cubic LiScSi in F-43m was studied in DFT (r2SCAN), where its shear modulus equals 32 GPa and its Young's modulus equals 82 GPa.
Within r2SCAN+rVV10, orthorhombic LaMnAsTe in Pmmn is found to have a shear modulus of 30 GPa and a Young's modulus of 77 GPa.